DFT results

MgZn3O4 (magnesium zinc oxide) (P-43m, #215), under an applied pressure of 8 GPa by rigid-ion Morse (force field) => mean atomic volume 11.2 Å³ per atom
In4Al2AsSb5 (P3m1, #156), (0001) in-plane biaxial strain of +2%, no out-of-plane cell relaxation by r²SCAN => computed band gap Eg 0.00 eV
cubic antiperovskite Sr3SiO (Pm-3m, #221) by SevenNet-l3i5 (machine-learned potential) => bulk elastic modulus 42 GPa
BAl3PSb3 (R3m, #160) by PET-MAD-S 1.6 (machine-learned potential) => mean atomic volume 25.0 Å³ per atom
Hf2TaVC4 (I4/mmm) by PET-OMat-S (machine-learned potential) => mean atomic volume 11.4 Å³ per atom
Cd2Hg2ZnS5 (cadmium mercury zinc sulfide) (I-4m2, #119), (001) in-plane biaxial strain of -1.5%, no out-of-plane cell relaxation by HSE => computed band gap Eg 1.54 eV
Cd2InPN4 (Pmn21) by r2SCAN+D4 => softest optical mode frequency at q = 0 (negative if unstable) 72.04 cm^-1
Mg2SSe (P-4m2), +1.2% uniaxial strain along [001] by TASK => computed band gap Eg 4.93 eV
Ba2CaMgZn2Se6 (C2/m) by GGA-PBEsol => mean atomic volume 25.4 Å³ per atom
Y3RhZn2 intermetallic (P4/mmm, #123) by BEEF-vdW (remark: without LO-TO splitting) => highest Γ-point phonon frequency 180 cm^-1
InGa3N3As (P3m1, #156) by optB88-vdW => mean atomic volume 15.7 Å³ per atom
TaW4 intermetallic (I4/m, #87) by HSE => computed band gap Eg 0.00 eV